DFT results

Calculations on a polar o-phase (Pca21) Hf0.5Zr0.5O2 (011) film with 3 layers of metal ions and vacuum on both sides (adsorbate-free, polar axis c, Hf and Zr ordered in alternate layers, +/− faces defined by the as-cleaved polarization) with one-shot HSE06 on r2SCAN+rVV10 orbitals and geometries (remark: not checked against measurements; the film left that phase as it relaxed, and what it became depends on the search; the k-mesh can miss a band edge) yield an ionization potential (IP) on the positive-polarization side of 6.96 eV, an IP (P⁻ surface) of 8.38 eV, an E_ea (positively polarised face) of 1.66 eV, a P− surface electron affinity of 3.08 eV and a calculated electronic band gap (counting any surface states) of 5.3 eV.